DFT results

According to SG4, Ta10NiPt in C2/m (remark: doubtful: the cell and its end members may not have kept one structure) has an E_mix (ref. Ta₅Pt and Ta₅Ni, both Cmmm) of -1.026 meV atom⁻¹.